First-principles data

TiPt4 (space group I4/m) by SevenNet-l3i5 (machine-learned potential) => stiffness matrix element C44 84.88 GPa, highest phonon frequency at q = 0 for the cell used in the calculation 174.1 cm⁻¹, isotropic Poisson ratio (VRH) 0.368, longitudinal wave velocity of the polycrystalline aggregate 4.240 km/s, transverse wave speed cT in a polycrystalline solid 1.936 km/s, Debye temperature from elastic constants 260.8 K
Al5As4Sb (space group I-4m2) by PET-OMAD-S (machine-learned potential) => stiffness matrix element C44 44.72 GPa, isotropic Poisson ratio (VRH) 0.270, empirically estimated Vickers hardness 5.121 GPa, longitudinal wave velocity of the polycrystalline aggregate 5.294 km/s, transverse wave speed cT in a polycrystalline solid 2.971 km/s, Debye temperature from elastic constants 341.0 K
CaPtZnAl2 (space group I4mm) by SevenNet-l3i5 (machine-learned potential) => stiffness matrix element C44 25.34 GPa, isotropic Poisson ratio (VRH) 0.379, longitudinal wave velocity of the polycrystalline aggregate 4.171 km/s, transverse wave speed cT in a polycrystalline solid 1.840 km/s, Debye temperature from elastic constants 229.3 K
KTlO2 (space group P-3m1) by PET-MAD-S 1.6 (machine-learned potential) => stiffness matrix element C44 16.37 GPa, isotropic Poisson ratio (VRH) 0.342, longitudinal wave velocity of the polycrystalline aggregate 4.047 km/s, transverse wave speed cT in a polycrystalline solid 1.983 km/s, Debye temperature from elastic constants 263.2 K
YTi2InC (space group P4/mmm) by PET-OMat-S (machine-learned potential) => stiffness matrix element C44 59.35 GPa, isotropic Poisson ratio (VRH) 0.216, longitudinal wave velocity of the polycrystalline aggregate 6.158 km/s, transverse wave speed cT in a polycrystalline solid 3.708 km/s, Debye temperature from elastic constants 465.5 K
Cd3ZnTe4 (space group P3m1) by PET-OMat-S (machine-learned potential) => stiffness matrix element C44 12.67 GPa, isotropic Poisson ratio (VRH) 0.322, longitudinal wave velocity of the polycrystalline aggregate 3.172 km/s, transverse wave speed cT in a polycrystalline solid 1.627 km/s, Debye temperature from elastic constants 166.4 K
TiZrCrRu (space group P4mm) by MACE-MPA-0 (machine-learned potential) => stiffness matrix element C44 37.10 GPa, isotropic Poisson ratio (VRH) 0.330, longitudinal wave velocity of the polycrystalline aggregate 5.306 km/s, transverse wave speed cT in a polycrystalline solid 2.675 km/s, Debye temperature from elastic constants 356.1 K
LuZr2N3 (space group I4/mmm) by MACE-MPA-0 (machine-learned potential) => stiffness matrix element C44 123.1 GPa, isotropic Poisson ratio (VRH) 0.235, longitudinal wave velocity of the polycrystalline aggregate 6.917 km/s, transverse wave speed cT in a polycrystalline solid 4.069 km/s, Debye temperature from elastic constants 579.5 K